Computed values

Task: estimate the transition-state theory on rev-vdW-DF2//r²SCAN+rVV10 result for the reaction [C2H2N3]* + Hf(NMe2)4 → NMe2* + [C2H2N3]Hf(NMe2)3 (Hf(NMe2)4 = tetrakis(dimethylamido)hafnium) at a full inhibitor layer of 1,2,4-triazole (bound by triazole + OH* → C2H2N3* + H2O; 3.4 per nm²), less one molecule per cell, on a-SiO2 with a surface OH coverage of 4.1 per nm² (1.45 nm² cell, gas at 10 Pa) (remark: not checked against measurements; one patch of a glass that a learned potential made; the slab has a lower form; with estimated vibrations).
Answer: log10 of the rate constant of the reaction from the adsorbed state in s⁻¹ (250 °C) 8.7

Q: What does rev-vdW-DF2 give for the band of the Al-Cl stretch of Cl bonded to Al and Mo (mixed with the motion of the slab's own bonds; 3 modes per cell) at the reacting site after the step MoOCl4 → MoOCl3* + Cl* on clean Al(111) surface (1.1 nm² cell) (remark: the product may have lower forms)?
A: The mean length of the stretching bonds is 2.338 Å.

Task: estimate the HSE06 on r²SCAN geometries result for an O atom (bonded to 2 In and 2 Zn at 1.89 to 2.64 Å) in amorphous In-Ga-Zn oxide (In:Ga:Zn = 3:1:2) (defect-free, quenched sample 7) (remark: such values missed their lab check; a learned potential made the glass; the sign means little, as η is near 1).
Answer: quadrupole coupling C_Q of ¹⁷O -1.40 MHz

Task: estimate the PBE0-D3(BJ) result for the gas-phase reaction SnCl3(OSiH3) → SnCl2(OSiH3) + Cl.
Answer: bond dissociation enthalpy at 298 K 346.5 kJ/mol and reaction entropy at 298 K and 1 bar 142 J/(mol K)

Task: estimate the ωB97M-V/C-PCM//B3LYP-D4 result for the aqueous reaction H2SO4 + Zn(OH)(OZn(OH)(H2O)2)(H2O)2 → Zn(OH)(OS(O)2(OH))(H2O)2 + Zn(OH)2(H2O)2 (undissociated molecules at 1 mol/L in pure water, no explicit solvent) (remark: checked against only a few measurements).
Answer: Gibbs energy of reaction at 25 °C -47.1 kJ/mol

Q: What does rev-vdW-DF2 give for Rh(CH2CHCH)(ads) on Rh(111) (remark: this method missed its lab check)?
A: The formation energy (against Rh(s), CH4(g) and H2(g)) is 3.39 eV.

Task: estimate the HISS result for a near-interface Ge dangling bond with two O and one Ge back-bonds at GeO2 on Ge(001) (model 2) (1.1 Å into the amorphous GeO2 from interface 1, total charge +1, reaction: Ge-H + H on an anion → bare Ge + H2) (remark: one path at one site in one model; the bonds that change differ from those named; not checked against measurements).
Answer: energy of the initial state relative to the neutral dangling bond alone, H2 in the gas and a hole at the valence edge of Ge -1.80 eV, energy of the transition state relative to the neutral dangling bond alone, H2 in the gas and a hole at the valence edge of Ge -0.11 eV and energy of the final state relative to the neutral dangling bond alone, H2 in the gas and a hole at the valence edge of Ge -0.77 eV

Task: estimate the r2SCAN meta-GGA result for the pair of off-center substitutional O atoms on Ir sites in Ir [Fm-3m] (108-site supercell) (remark: the two sharing one site, which wasn't tried, may be lower).
Answer: O-O distance (in the most stable configuration found) 2.29 Å

Q: What does LAK ΔSCF on r²SCAN geometries give for an added O atom (bonded to 4 Ti at 1.89 to 1.90 Å; 3.2 Å into the electrode from the electrode's outer plane) at interstitial O (3.2 Å into the electrode from the electrode's outer plane) in a stack of amorphous HfO2 sandwiched between TiN(001) electrodes (remark: atoms' shifts narrowly missed their lab check; one small model of the interface; the stack has a lower, rebuilt form)?
A: The core-level O 1s binding energy (from the Fermi level, calibrated to one measured line) is 530.31 eV.

Task: estimate the ωB97M-V//ωB97X-D3(BJ) result for the gas-phase electron-impact dissociative ionization NbI2 + e⁻ → I⁺ + NbI + 2e⁻ (remark: not checked against measurements; includes a large, rough spin-orbit shift).
Answer: thermochemical threshold energy at 0 K 13.70 eV

Task: estimate the r²SCAN-D4//ωB97X-D3(BJ) result for the Cl-loss channel forming YHCl⁻ in DEA to gaseous YHCl2 (remark: not checked against measurements).
Answer: thermochemical threshold energy at 0 K 4.42 eV

Q: What does r²SCAN-D4//ωB97X-D3(BJ) give for gaseous GeOCl2 (name: dichlorooxogermanium) (remark: not checked against measurements)?
A: The adiabatic ionization energy is 10.30 eV, the vertical electron affinity is 1.09 eV, the adiabatic electron affinity is 2.66 eV and the anion vertical detachment energy is 3.73 eV.

Task: estimate the PBEsol on r²SCAN geometries result for vacancy-assisted Au migration in NiSi [Pnma] (on Si's site, paired with a vacancy of Si, axes b < a < c) (remark: not checked against measurements).
Answer: solute-vacancy binding energy (positive if they attract) -0.02 eV

Task: estimate the binary-encounter-Bethe (BEB) theory on Hartree-Fock orbitals with an ωB97M-V threshold result for gaseous SH(NEt2) (name: (diethylamido)hydridosulfur) (remark: not checked against measurements).
Answer: electron-impact ionization rate coefficient (Maxwellian electrons, kT = 2 eV) 4.7e-16 m³/s, electron-impact ionization rate coefficient (Maxwellian electrons, kT = 3 eV) 3.5e-15 m³/s, electron-impact ionization rate coefficient (Maxwellian electrons, kT = 5 eV) 2.2e-14 m³/s and electron-impact ionization rate coefficient (Maxwellian electrons, kT = 10 eV) 1.1e-13 m³/s

Task: estimate the r²SCAN+rVV10 result for tricarbonyl(trimethylenemethane)ruthenium adsorbed on a full inhibitor layer of butanethiol (bound by BuSH + OH* → C4H9S* + H2O; 5.2 per nm²) on a-InGaZnO4 with a surface OH coverage of 6.9 per nm² (1.16 nm² cell) (remark: one patch of a glass that a learned potential made; the slab has a lower form).
Answer: shortest distance from the molecule's O to an inhibitor's H 2.44 Å, height of the precursor's Ru above the undisturbed layer's top heavy atom 0.5 Å and net Bader charge of the adsorbed molecule -0.01 e

Task: estimate the CCSD(T)//ωB97X-D3(BJ) result for the gas-phase dissociative ionization e⁻ + InMe2Et → InMeEt + CH3⁺ + 2 e⁻ (remark: not checked against measurements).
Answer: thermochemical threshold energy at 0 K 12.50 eV

Task: estimate the HSE06-D3(BJ)//r²SCAN+rVV10 result for the reaction Si-H* + MoO2Cl2 → Si-MoO2Cl* + HCl (ligand exchange on a hydrogen-ended surface) on Si(100)-(2×1), with one H on each dimer atom (1.18 nm² cell) (remark: not checked against measurements).
Answer: adsorption energy before reaction (negative if bound) -0.64 eV, reaction energy (from the separated reactants to the separated products) 0.31 eV, reaction energy (from the separated reactants to the adsorbed products, before desorption) 0.07 eV and desorption energy of the gaseous product 0.24 eV

Q: What does rev-vdW-DF2 give for SiF3I* dissociation to SiF3* + I* on Ni-terminated δ-Ni2Si(100) (cell axes ordered b < a < c) (remark: this method missed its lab check; DFT didn't follow the whole path)?
A: The activation barrier from the adsorbed reactant is 0.29 eV and the energy of the transition state relative to the gas-phase reactant is -0.50 eV.

Q: What does ωB97M-V//ωB97X-D3(BJ) give for ion-pair production in the gas phase (e + Sc(OH)3 → Sc(OH)2⁺ + OH⁻ + e) (remark: not checked against measurements)?
A: The thermochemical threshold energy at 0 K is 9.68 eV.

Task: estimate the rev-vdW-DF2 result for an ordered monolayer of the silanetriol C18H40O3Si (O-H* + R-Si(OH)3 → O-Si(OH)2R* + H2O, R = octadecyl) on 4H-SiC(0001), with one OH on each top Si atom (4.07 molecules per nm², 1 per cell) (remark: not checked against measurements; on the hexagonally stacked one of this polytype's two terraces; the silanes aren't cross-linked).
Answer: reaction energy per molecule (from the uncoated surface and the gas, negative if favourable) -1.88 eV and reaction energy per area (from the uncoated surface and the gas, negative if favourable) -7.7 eV/nm²

Q: What does ωB97X-D3(BJ) give for gaseous ZrF2(OH)2⁺ (doublet, cation of: difluorodihydroxozirconium)?
A: The Hirshfeld charge on the Zr atom is 1.18 e, the Hirshfeld charge on each F atom is -0.22 e, the least positive Hirshfeld charge on one hydroxo ligand is -0.08 e, the most positive Hirshfeld charge on one hydroxo ligand is 0.33 e, the Hirshfeld spin population on the Zr atom is 0.01 and the Hirshfeld spin population on each F atom is 0.00.

Task: estimate the HSE06 on r²SCAN geometries result for a Zn atom (bonded to 4 O; 3.24 Å from the defect) at interstitial H (charge -1; as a hydroxyl; nearest metals In at 2.4 Å, In at 2.6 Å, In at 2.6 Å, Ga at 2.7 Å and In at 3.0 Å) in amorphous indium gallium zinc oxide with an atomic ratio of In:Ga:Zn = 5:1:3 (remark: such values missed their lab check; a learned potential made the glass; the structure isn't a minimum in HSE06; it may ionize in a larger cell; metals trap two of the electrons, and in HSE06 such forms are almost never as stable as charge +1).
Answer: quadrupole coupling C_Q of ⁶⁷Zn 17.9 MHz

Q: What does rev-vdW-DF2 give for CH2N* → HCN* + H* on the Al-terminated Al3Ti(110) surface (remark: this method missed its lab check)?
A: The activation barrier from the adsorbed reactant is 1.15 eV.

Task: estimate the DFT (PBEsol) result for wurtzite-structure Al0.67Sc0.33N with 16.7% of its cation sites occupied by Ga ((0001) film at -3% biaxial strain, one quasi-random Al24Sc16Ga8N48 cell) (remark: the same calculation in r2SCAN+rVV10 missed its lab check).
Answer: optical permittivity perpendicular to c 5.58 and optical permittivity along c 5.81